Computed values

Q: What does DFT (r2SCAN) give for Ag₂MgZr₂F₁₄ (C2/m)?
A: The cell volume per atom is 14.3 Å^3/atom.